Computed values

vdW-DF3-opt1 gives TiRhPtAu in I-4m2 (remark: doubtful: it includes the strain energy of another functional's geometry) an E_form of -0.62 eV atom⁻¹. AM05 gives the V_C^× defect (site 3 of 3) in Sn3Si4C3 in No. 1 (30-atom supercell, elemental reference states) (remark: doubtful: it includes the strain energy of another functional's geometry) an E_form of 0.53 eV. optB88-vdW gives ScTiPd2 in No. 123 a DOS near EF (about ±0.4 eV) of 1.176 states/eV per atom. r2SCAN+D3(BJ)-ATM predicts that Mg2Rh2Zn in No. 127 has an E_form of -0.43 eV atom⁻¹. GGA-PBEsol gives Zr4GaSi in I422 a DOS near EF (about ±0.4 eV) of 0.834 states/eV per atom, a VRH shear modulus G of 78.01 GPa, an E_VRH of 193.5 GPa, an elastic stiffness c11 of 197.8 GPa, an elastic stiffness c12 of 84.31 GPa and an elastic stiffness c13 of 82.30 GPa. r²SCAN gives the Sb_Sc^× defect in SrScSb in No. 139 (calculated in a cell of 30 atoms) a DOS near EF (about ±0.4 eV) of 0.727 states/eV per atom. WC predicts that the Zr_Ti defect (site 3 of 4) in TiVO3 in No. 1 (substitution level 1/8) (remark: not the ground state) has a DOS near EF (about ±0.4 eV) of 0.545 states/eV per atom, a spin polarisation near the Fermi level of 21.47 %, a total spin magnetic moment of the cell of 14.07 Bohr magnetons and a maximum local spin moment of 1.930 Bohr magnetons. r²SCAN predicts that the Y_Cd defect in chalcopyrite CdSnAs2 in No. 122 (substitution level 1/8) has an a-axis lattice constant of 6.199 angstrom, a lattice constant c of 12.08 angstrom, a ⟨dNN⟩ (dopant site, 4-fold coordination) of 2.784 angstrom and a per-atom volume change ΔV/V0 of 2.142 %. HSE06 predicts that the Pt_Ga defect in Ga2Se2Te in No. 109 (substitution level 1/16) has an a-axis lattice constant of 7.398 angstrom, a lattice constant c of 10.83 angstrom, a ⟨dNN⟩ (dopant site, 4-fold coordination) of 2.490 angstrom and a per-atom volume change ΔV/V0 of 0.340 %. r²SCAN predicts that InGa2PSb2 in No. 156 has an a-axis lattice constant of 4.263 angstrom and a lattice constant c of 21.29 angstrom. HSE06 gives 3R-CuInO2 a theoretical maximum gap around the Fermi energy of 1.684 eV and a theoretical highest occupied to lowest unoccupied eigenvalue gap of 1.684 eV. HSE06 predicts that ordered Mg0.4Hg0.2Zn0.4Te(100) in No. 44 (4.4 Å slab) has a ⟨dNN⟩ of 2.632 angstrom, an extent of the slab's atomic coordinates along the surface normal of 3.027 angstrom and a closest atom–atom distance of 2.573 angstrom.